First-principles data

When the (100) surface of LaMnFeSi2 (space group I-4m2) (7.9 Å film) is calculated with DFT-r2SCAN, the surface energy σ is 1.58 J/m². When the (100) surface of W2B3 (space group Imm2) (7.6 Å film) is calculated with N12 (remark: doubtful: it includes the strain energy of another functional's geometry), the surface energy σ is 3.93 J/m². We ran DFT-PBEsol on the (110) CuRh4Zr5 surface (space group P4/mmm) (9.3 Å thick) and found that its surface energy σ is 1.67 J/m². We ran DFT-PBEsol on the (100) ordered CdS0.25Se0.5Te0.25 surface (space group I-42m) (15.3 Å thick) (remark: doubtful: the cell's symmetry or starting geometry may have kept it from a lower structure) and found that its surface energy σ is 0.67 J/m². We ran HSE12s on the (11-20) NiCo2Fe2 surface (space group R3m) (3.7 Å thick) (remark: doubtful: it includes the strain energy of another functional's geometry) and found that its surface energy σ is 1.62 J/m². When the (11-20) ordered Sr0.5Ca0.5AuSn surface (space group P-3m1) (7.2 Å thick) is calculated with DFT-r2SCAN (remark: doubtful: it includes the strain energy of another functional's geometry), the surface energy σ is 0.91 J/m². When the (100) HgS surface (space group Pmmn) (8.4 Å thick) is calculated with DFT-r2SCAN, the surface energy σ is 0.22 J/m². When the (110) Ni2WTi3 surface (space group P4/mmm) (8.7 Å thick) is calculated with DFT-HSE06 (remark: doubtful: it includes the strain energy of another functional's geometry), the surface energy σ is 2.26 J/m². We ran DFT-PBEsol on the (010) Rb5H3Cl2 surface (space group C2/m) (8.7 Å thick) (remark: doubtful: the cells may differ in a second way, such as a distortion that only some of them made, so their differences needn't come from the stated change) and found that its surface energy σ is 0.21 J/m². We ran WC on the (110) AlAuNb surface (space group I4mm) (8.4 Å thick) (remark: doubtful: it includes the strain energy of another functional's geometry) and found that its surface energy σ is 1.67 J/m². When the (100) TaGeSb surface (space group P4/nmm) (7.4 Å thick) is calculated with r²SCAN+SOC (remark: doubtful: it includes the strain energy of another functional's geometry), the surface energy σ is 1.54 J/m². When the (110) Mo8Ti surface (space group I4/mmm) (13.3 Å thick) is calculated with EAM (force field), the surface energy σ is 2.21 J/m². When the (10-10) Ni5Pd surface (space group P-62m) (15.1 Å thick) is calculated with DFT-PBEsol, the surface energy σ is 2.50 J/m². When the (110) ordered Ba0.25Ca0.75Se surface (space group P4/mmm) (15.3 Å thick) is calculated with DFT-HSE06, the surface energy σ is 0.27 J/m². When the (100) NiPd2 surface (space group I4/mmm) (5.4 Å thick) is calculated with DFT-HSE06 (remark: doubtful: it includes the strain energy of another functional's geometry), the surface energy σ is 1.54 J/m². When the (001) BeP2 surface (space group P21/c) (3.4 Å thick) is calculated with HSEsol (remark: doubtful: it includes the strain energy of another functional's geometry), the surface energy σ is 0.96 J/m². We ran WC on the (11-20) ordered Cs1.5Rb0.5NaAs surface (space group P3m1) (10.8 Å thick) (remark: doubtful: it includes the strain energy of another functional's geometry) and found that its surface energy σ is 0.34 J/m². When the (11-20) SnCaTeO6 surface (space group P312) (7.9 Å thick) is calculated with MACE-MPA-0+D3(BJ) (machine-learned potential), the surface energy σ is 1.51 J/m². When the (11-20) Ga2SrSi2 surface (space group P-3m1) (8.4 Å thick) is calculated with PET-OMat-S (machine-learned potential), the surface energy σ is 0.60 J/m². We ran PET-MAD-S 1.6 (machine-learned potential) on the (100) PdRb2SSe surface (space group Cmc21) (7.4 Å thick) and found that its surface energy σ is 0.69 J/m². We ran DFT-PBEsol on the (110) Ag3Ti2 surface (space group P4/nmm) (9.4 Å thick) and found that its surface energy σ is 1.58 J/m². When the (11-20) surface of CsO3Br (space group R3m) (6.4 Å film) is calculated with PBEsol+D3 (remark: doubtful: it includes the strain energy of another functional's geometry), the surface energy σ is 0.35 J/m². We ran DFT-r2SCAN on the (100) surface of Ba2OHI (space group C2/m) (6.1 Å film) and found that its surface energy σ is 0.34 J/m². We ran HSEsol on the (0001) Mo2VTi2 surface (space group R-3m) (9.0 Å thick) (remark: doubtful: it includes the strain energy of another functional's geometry) and found that its surface energy σ is 2.66 J/m².